{"formula": "AgH₆IrKRb", "sg": "F-43m", "xc": "DFT (LDA)", "remark": "doubtful", "hole mass (harmonic mean over directions) [m_e]": 0.679}
{"formula": "AuK₃S₂", "sg": "R-3c", "xc": "DFT (r2SCAN)", "remark": "doubtful", "hole mass (harmonic mean over directions) [m_e]": 3.157}
{"formula": "ordered Ga₀.₄Al₀.₆N", "sg": "Imm2", "xc": "rMGGAC", "remark": "doubtful: the run may have ended in a false, metastable or unconverged electronic or spin state", "hole mass (harmonic mean over directions) [m_e]": 0.917}
{"formula": "Hf₃PtS₇Te", "sg": "R3m", "xc": "DFT (PBEsol)", "remark": "doubtful: the gap is so narrow that the bands may be inverted", "hole mass (harmonic mean over directions) [m_e]": 0.486}
{"formula": "Be2SnGeP4", "sg": "I-4", "xc": "SOGGA11", "hole mass (harmonic mean over directions) [m_e]": 0.236}
{"formula": "BeCd₃Se₂Te₂", "sg": "Pmm2", "xc": "DFT (r2SCAN)", "hole mass (harmonic mean over directions) [m_e]": 0.258}
{"formula": "K₂PtS₂", "sg": "Immm", "xc": "DFT (PBEsol)", "remark": "doubtful", "hole mass (harmonic mean over directions) [m_e]": 1.477}
{"formula": "AlGaMgS₃Te", "sg": "P1", "xc": "N12", "hole mass (harmonic mean over directions) [m_e]": 1.589, "highest zone-centre vibration of the computed cell [cm⁻¹]": 440.0}
{"formula": "AgAl₃P₂Se₂", "sg": "P-4m2", "xc": "r²SCAN+D3(BJ)", "remark": "doubtful", "hole mass (harmonic mean over directions) [m_e]": 0.585}
{"formula": "barium tetrathiophosphate", "sg": "R-3m", "xc": "r²SCAN+D3(BJ)-ATM", "remark": "doubtful", "hole mass (harmonic mean over directions) [m_e]": 1.055}
{"formula": "Ca₂S₃TeTh", "sg": "Amm2", "xc": "DFT (r2SCAN)", "hole mass (harmonic mean over directions) [m_e]": 0.788, "highest zone-centre vibration of the computed cell [cm⁻¹]": 270.6, "energy of mixing from Ca2ThTe4 and Ca2ThS4 in the Cmmm structure [meV/atom]": 10.66}
{"formula": "AlAsSeSi", "sg": "P3m1", "xc": "rev-vdW-DF2", "hole mass (harmonic mean over directions) [m_e]": 0.328, "shear modulus (Hill average) [GPa]": 19.06, "Young's modulus (Hill average) [GPa]": 47.50, "elastic constant C11 [GPa]": 112.9, "elastic constant C12 [GPa]": 25.59}
{"formula": "Sr3CaSO3", "sg": "Amm2", "xc": "MS-PBEl", "hole mass (harmonic mean over directions) [m_e]": 1.003}
{"formula": "As₄Ca₃In₂", "sg": "C2/m", "xc": "r²SCAN+D3(BJ)", "hole mass (harmonic mean over directions) [m_e]": 0.292}
{"formula": "Cd₂HgMg₃S₆", "sg": "P3m1", "xc": "DFT (LDA)", "hole mass (harmonic mean over directions) [m_e]": 0.367}
{"formula": "ordered AlP₀.₈As₀.₂", "sg": "I-4", "xc": "DFT (LDA)", "hole mass (harmonic mean over directions) [m_e]": 0.325}